Computed values

| Formula | Symmetry | System | Theory | Work function Φ [eV] |
|---|---|---|---|---|
| (010)-oriented PdNiGe$_{2}$ surface | Pmc2$_{1}$ | 18.0 Å thin film | DFT-r2SCAN | 4.29 |